Calculated properties

triclinic C10H12N2O4 (space group P-1) by DSH => calculated smallest direct gap 7.154 eV